DFT results

Task: estimate the AM05 result for Ca substituting for Cs in caesium cadmium fluoride (R-3m, #166) (biaxially strained by +3% in the ordered crystal's own (111) plane, 1 out of 8) (remark: doubtful).
Answer: net spin moment of the cell 0.038 μB and largest spin moment on one atom 0.002 μB